{"formula": "tetragonal Mg2CdAs2", "sg": "I4_1/acd", "xc": "DFT (r2SCAN)", "κ_L along a at room temperature (BTE, r2SCAN) [W/(m K)]": 1.30, "b-axis lattice thermal conductivity at room temperature from the Boltzmann transport equation with r2SCAN [W/(m K)]": 1.30, "lattice thermal conductivity along the c axis at room temperature (BTE, r2SCAN) [W/(m K)]": 1.26, "thermal-conductivity-weighted median phonon mean free path at room temperature from r2SCAN BTE calculations [nm]": 103.0, "Tr(κ_L)/3 of the isotopically pure material at room temperature (BTE, r2SCAN functional) [W/(m K)]": 1.29, "four-phonon scattering fraction for heat-carrying modes at room temperature from the Boltzmann transport equation with r2SCAN [%]": 8.2}
{"formula": "tetragonal LiGa2AsTe2", "sg": "I-4m2", "case": "bands: hse06, direction: fastest, kelvin: 300, field: 100, length: 50", "xc": "ensemble Monte Carlo (on r2SCAN's valleys corrected by HSE06)", "maximum of the electron velocity–field curve [10⁷ cm/s]": 1.17, "field strength at which the electron drift velocity rises to 90% of its maximum [kV/cm]": 10, "(v_peak − v_d(2E_peak))/v_peak for electrons [%]": 5, "electron drift velocity at 100 kV/cm [10⁷ cm/s]": 0.87, "mean electron energy ⟨E⟩ (F = 100 kV/cm) [eV]": 0.505, "average electron velocity over the first 50 nm at 100 kV/cm [10⁷ cm/s]": 2.48}
{"formula": "Ca2Cu3Zn8Al6", "sg": "P-1", "case": "(01-1) surface", "xc": "DFT (r2SCAN)", "surface formation energy [J/m^2]": 1.15}
{"formula": "tetragonal La2InO2", "sg": "I4/mmm", "xc": "DFT (r2SCAN)", "shear elastic modulus [GPa]": 31, "Young's modulus of elasticity [GPa]": 79}
{"formula": "tetragonal SbPO4", "sg": "I4_1/amd", "measured": "SbPO4 (P21/m): density 4.45 g/cm³ (X-ray density)", "xc": "DFT (r2SCAN)", "crystallographic density D_x [g cm⁻³]": 4.79, "ΔE vs. competing phases [meV per atom]": 135, "cohesive energy of the solid [eV atom⁻¹]": 4.77}
{"formula": "BiTh3Te2", "sg": "P-3m1", "case": "spin-orbit: if heavy", "xc": "the Boltzmann equation for a metal (on r2SCAN's electron-phonon coupling, with PBEsol's spin-orbit correction)", "resistivity due to electron-phonon scattering at room temperature [micro-ohm cm]": 21.86, "minimum over directions of the phonon-limited resistivity ρ at room temperature (r2SCAN, with SOC correction if any) [micro-ohm cm]": 21.55, "maximum-to-minimum directional resistivity ratio from r2SCAN with any spin-orbit coupling correction": 1.04, "electronic mean free path ℓ at room temperature from r²SCAN, with any spin–orbit coupling correction included [nm]": 10.6, "electron Drude lifetime τ_D at room temperature from r2SCAN, with spin–orbit correction if any [fs]": 15.4, "r2SCAN resistivity of a square wire of width 8 nm at room temperature, including any spin-orbit correction [micro-ohm cm]": 47.1}
{"formula": "hexagonal ordered Ga0.25Al0.75As", "sg": "P6_3mc", "xc": "DFT (r2SCAN)", "bulk modulus B_0 [GPa]": 75}
{"formula": "Au10Ga2Al33N35", "sg": "P3m1", "xc": "DFT (r2SCAN)", "crystallographic density D_x [g cm⁻³]": 6.34, "ΔE vs. competing phases [meV per atom]": 26, "cohesive energy of the solid [eV atom⁻¹]": 5.43, "density of states at the Fermi energy [per eV per atom]": 0.04}
{"formula": "orthorhombic CaAl2Se4", "sg": "Cccm", "xc": "DD-r2SCANH with spin-orbit coupling", "calculated electronic band gap [eV]": 4.52}
{"formula": "orthorhombic Gd5Sc3O12", "sg": "I2_12_12_1", "xc": "DFT (r2SCAN)", "magnetic moment [Bohr magnetons per atom]": 0.35}
{"formula": "AlB3O6", "sg": "P63/m", "xc": "hybrid DFT (HSE06)", "calculated electronic band gap [eV]": 8.21}
{"formula": "monoclinic Ni2O3", "sg": "C2/m", "case": "temperature: 300", "xc": "hybrid DFT (HSE06)", "remark": "without scattering by spins", "BTE-calculated κ_latt in the direction of easiest heat flow at room temperature (DFT-HSE06) [W/(m K)]": 40.88, "direction-averaged LTC in the isotopically pure limit at room temperature (phonon BTE at the HSE06 level) [W/(m K)]": 24.30, "κ_lat (a axis, 300 K, HSE06 BTE) [W/(m K)]": 14.67, "κ_L along b at room temperature (BTE, HSE06) [W/(m K)]": 40.88, "c-axis lattice thermal conductivity at room temperature from the Boltzmann transport equation with HSE06 [W/(m K)]": 11.30}
{"formula": "monoclinic SbAs3O6", "sg": "P2_1", "xc": "r2SCAN+rVV10", "thermal-conductivity-weighted median phonon mean free path at room temperature from r2SCAN BTE calculations [nm]": 10.6, "four-phonon scattering fraction for heat-carrying modes at room temperature from the Boltzmann transport equation with r2SCAN [%]": 25.7}
{"formula": "trigonal Sr3Ca2Pt4Zn2P6", "sg": "P-3m1", "case": "pair: Ca Sr", "xc": "a learned potential", "lowest two-atom swap energy from a machine-learned potential (MLIP-relaxed cells, no DFT relaxation) [eV]": 0.08, "MLIP energy of the most stable alternative ordering relative to the crystal (smallest cells, or any cell if clearly below the crystal, relaxed with the MLIP but not DFT) [meV per atom]": -5}
{"formula": "cubic IrB", "sg": "F-43m", "xc": "r2SCAN with independent particles and G0W0's gap", "spread in the absorption edge across light polarizations [eV]": 0.00, "ion-clamped dielectric constant within the independent-particle approximation (IPA)": 50.93, "theoretical maximum solar cell efficiency for a film 500 nm thick [%]": 13.5, "α at λ = 589 nm [per μm]": 124.37}
{"formula": "orthorhombic GdAgO3", "sg": "Pbcm", "xc": "DFT (r2SCAN)", "magnetic moment [Bohr magnetons per atom]": 0.00}
{"formula": "trigonal TiTeS", "sg": "P3m1", "xc": "r2SCAN+rVV10", "shear elastic modulus [GPa]": 22, "Young's modulus of elasticity [GPa]": 53}
{"formula": "rhombohedral GaAlO3", "sg": "R-3", "case": "temperature: 300, bands: hse06, carriers: electrons, doping: 19", "xc": "AMSET (r2SCAN's bands fitted to HSE06's, with spin-orbit coupling)", "μ_n at room temperature from AMSET [cm²/(V s)]": 255, "electron mobility μ_e at room temperature along the second-highest-mobility axis (AMSET) [cm²/(V s)]": 252, "fraction of electron scattering due to polar phonons in the pure crystal at room temperature [%]": 91, "polar optical phonon scattering rate of electrons in the pure crystal at room temperature [per ps]": 18.0, "μ_n from AMSET at room temperature and 10¹⁹ electrons/cm³ [cm²/(V s)]": 143, "AMSET n-type conductivity at room temperature for n = 10¹⁹ cm⁻³ [S/cm]": 229}
{"formula": "rutile TiO2", "measured": "size of the birefringence 0.287 (rutile, visible), refractive index 2.616 (rutile, at 589 nm, lower of two principal indices)", "xc": "r2SCAN+U, of the electrons alone, at long wavelengths", "n_max − n_min": 0.214, "refractive index n": 2.578}
{"formula": "GaWSe3", "sg": "P3", "xc": "r2SCAN+rVV10", "crystallographic density D_x [g cm⁻³]": 7.09}
{"formula": "MgSb2S4", "sg": "Pnma", "case": "(001) surface", "xc": "r2SCAN+rVV10", "ionization potential (IP) [eV]": 6.12}
{"formula": "Ca5Si2N6", "sg": "C2/m", "xc": "DFT (PBEsol)", "bulk modulus B_0 [GPa]": 102}
{"formula": "rhombohedral Zr7N6H2", "sg": "R-3m", "xc": "DFT (r2SCAN)", "r2SCAN product λ⟨ω²⟩ of EPC constant and mean square phonon frequency [meV²]": 702, "logarithmic average phonon frequency ω_log in r2SCAN [meV]": 31.0}
{"formula": "trigonal Ta2V4O9", "sg": "P3c1", "xc": "r2SCAN+U", "crystallographic density D_x [g cm⁻³]": 7.06, "ΔE vs. competing phases [meV per atom]": 20}
{"formula": "cubic Ta6InSb(100) surface", "sg": "Pm-3", "xc": "DFT (r2SCAN)", "surface formation energy [J/m^2]": 2.15}
{"formula": "monoclinic Ir3Ge2Te", "sg": "P2_1/c", "case": "spin polarization neglected", "xc": "r2SCAN+rVV10", "E_f [eV atom⁻¹]": -0.24}
{"formula": "tetragonal HgSnAs2(101) surface", "sg": "I-42d", "xc": "DFT (r2SCAN)", "surface formation energy [J/m^2]": 0.39}
{"formula": "trigonal Sn2Se3", "sg": "P-3m1", "xc": "DFT (r2SCAN)", "polarization contrast in reflectance at 633 nm [points]": 2}
{"formula": "cubic ScAgSn(111) surface", "sg": "F-43m", "xc": "DFT (r2SCAN)", "surface formation energy [J/m^2]": 1.34}
{"formula": "cubic CaIn2O4", "sg": "Fd-3m", "case": "temperature: 300", "xc": "Boltzmann equation in r2SCAN", "r2SCAN BTE lattice thermal conductivity at room temperature, averaged over x, y and z [W/(m K)]": 14.62, "lattice thermal conductivity along the least conductive direction at room temperature (r2SCAN) [W/(m K)]": 14.6, "anisotropy factor κ_lat(max)/κ_lat(min) at room temperature from the BTE with the r2SCAN meta-GGA": 1.00, "mean fractional phonon linewidth at room temperature from r²SCAN Boltzmann transport calculations [%]": 1.55, "Wigner coherence term as a fraction of the total lattice thermal conductivity at room temperature (r2SCAN, Boltzmann transport) [%]": 3.96}
{"formula": "rhombohedral CaLaAgSeS2", "sg": "R3m", "xc": "DFT (r2SCAN)", "crystallographic density D_x [g cm⁻³]": 4.54, "ΔE vs. competing phases [meV per atom]": 73, "cohesive energy of the solid [eV atom⁻¹]": 4.69}
{"formula": "stannite Cu2CdSiTe4", "sg": "I-42m", "case": "temperature: 600, bands: hse06, carriers: electrons, doping: 19", "xc": "strained cells' levels (r2SCAN, without spin-orbit coupling)", "deformation potential Ξ of the conduction band [eV]": 4.7}